{"formula": "4H-SiC", "case": "Mg_{Si}–F_{C}, 4H polytype, -1 charge state, at the C site with 4 Si neighbors at 1.89 Å and the Si site with 4 C neighbors at 1.89–1.90 Å", "xc": "r²SCAN", "remark": "such values missed their lab check", "average change in carbon 1s binding energy from its perfect-crystal value for 2 atoms 2.3 Å from the defect center (initial-state approximation) [eV]": -1.63, "Si 2p EB(defective) − EB(pristine) in the initial-state picture for an atom 2.5 Å from the defect centre [eV]": 0.47, "average change in silicon 2p binding energy from its perfect-crystal value for 2 atoms 2.7 Å from the defect center (initial-state approximation) [eV]": -0.23, "C 1s EB(defective) − EB(pristine) in the initial-state picture for an atom 2.8 Å from the defect centre [eV]": -1.43, "average change in silicon 2p binding energy from its perfect-crystal value for 2 atoms 2.9 Å from the defect center (initial-state approximation) [eV]": -0.54, "average change in carbon 1s binding energy from its perfect-crystal value for 2 atoms 3.1 Å from the defect center (initial-state approximation) [eV]": -0.39}